First-principles data

At the DFT-r2SCAN level, YOs₂B₂ [Fddd] shows a ΔH_f of -0.5 eV/atom.

According to DFT-r2SCAN, K₄CoO₂I [Immm] has a volume of 32 Å³ per atom.

At the a test of r²SCAN's magnetic order (no splitting calculated) level, CaAlOsO₅ [C2/c] shows a mean AM spin splitting at the HSE06 level of 0.000 eV.

According to r²SCAN+rVV10, PuO₂(OH)₂ [Pc] has a net spin moment of 0.3 Bohr magnetons per atom.

According to r²SCAN+rVV10, Sb₃O₂ClF₄ [P1̄] has a mass per unit volume of 4.83 g/cc, a signed distance to the hull of all other phases (positive above) of 16 meV/atom and an E_coh per atom of 3.87 eV/atom.

According to r²SCAN+U, Fe₂Cr₂O₉ [R3̄] has a net spin moment of 0.0 Bohr magnetons per atom.

According to r²SCAN+rVV10, Sr2SeS [R-3m] has a net spin moment of 0.0 Bohr magnetons per atom.

According to r²SCAN+U+rVV10, KVWCl₆ [R3] has a ΔH_f of -1.5 eV/atom.

According to rev-vdW-DF2, Na₂ZrS₃ [Immm] has a mass per unit volume of 3.18 g/cc.

At the DFT-PBE level, LiAlSe₂ [Pna2₁] shows a net spin moment of 0.0 Bohr magnetons per atom.

At the G₀W₀@r²SCAN level, LiBeBO₃ [Cc] shows a theoretical minimum direct gap minus fundamental gap from G0W0, excluding exciton binding of 0.26 eV.

At the r²SCAN+rVV10 level, RbAg₂NbS₄ [C2/m] shows a ΔH_f of -0.8 eV/atom.

According to r²SCAN+rVV10, KPbNbTcO₆ [P4/nmm] has a volume of 13 Å³ per atom.

At the DFT-r2SCAN level, Sc₅NiSi₂ [Cmcm] shows a volume of 19 Å³ per atom.

At the DFT-HSE06 level, BaPuO₃ [Pm3̄m] shows a theoretical minimum direct energy gap of 3.69 eV.

According to DFT-PBE, CsZnF₃ [R3̄m] has a ΔH_f of -2.5 eV/atom.